When NbN [I41md] is calculated with DFT (r2SCAN), the electron effective mass in the ab plane is 0.54 m₀ and the electron effective mass along the c axis is 0.52 m₀.
When CuK₄P₂S₈ [#2] is calculated with r2SCAN+rVV10 shifted to the HSE06 gap, the calculated optical absorption onset relative to Eg is 0.04 eV, the direct absorption onset at α = 10 μm⁻¹ is 1.97 eV, the direct contribution to the absorption coefficient at 589 nm is 0.00 per μm and the theoretical maximum power conversion efficiency of a 0.5 μm thick solar cell from direct absorption is 8.6 %.
When LaScCo4B4 [P4/mmm] is calculated with DFT (r2SCAN), the enthalpy of formation is -0.49 eV atom⁻¹.
When C₄H₁₄Cl₄CuN₂ [#14] is calculated with r2SCAN+rVV10 shifted to the HSE06 gap, the refractive index n at 5° from [100] (λ = 589 nm) is 1.77, the refractive index at 589 nm nearly normal to the ab plane is 1.80 and the RI at 589 nm (along b) is 1.81.
When C₄H₁₄Ga₂N₂Se₅ [#15] is calculated with hybrid DFT (HSE06), the calculated direct band gap is 2.70 eV and the calculated SOC-corrected band gap is 2.66 eV.
We ran DFT (r2SCAN) on MgRb₂HF₃ [#71] and found that its average QTAIM charge of Rb is 0.87 e, its average QTAIM charge of Mg is 1.76 e, its average QTAIM charge of H is -0.79 e and its average QTAIM charge of F is -0.90 e.
When GaPd₂Sc₂ [#15] is calculated with DFT (r2SCAN), the average QTAIM charge of Sc is 1.58 e, the average QTAIM charge of Pd is -1.25 e and the average QTAIM charge of Ga is -0.66 e.
When Rb2Al2O(AsO4)2 [P-1] is calculated with DFT (r2SCAN), the r²SCAN energy gap without spin-orbit interaction is 4.65 eV.
We ran DFT (r2SCAN) on Pt₂LaGe [#63] and found that its DOS(EF) (with SOC) is 0.65 per eV per atom.
When Cr₂FeCuO₇ [#1] is calculated with r2SCAN+U shifted to the HSE06 gap, the calculated optical absorption onset relative to Eg is 0.21 eV, the direct absorption onset at α = 10 μm⁻¹ is 2.05 eV, the direct contribution to the absorption coefficient at 589 nm is 17 per μm and the theoretical maximum power conversion efficiency of a 0.5 μm thick solar cell from direct absorption is 20.1 %.
We ran DFT (r2SCAN) on BaIrCuAl5 [Imm2] and found that its Re εr at 633 nm wavelength is -6.7 and its imaginary dielectric function ε2(633 nm) is 19.
We ran hybrid DFT (HSE06) on PbSn2I6 [R-3m] and found that its calculated energy band gap is 2.46 eV.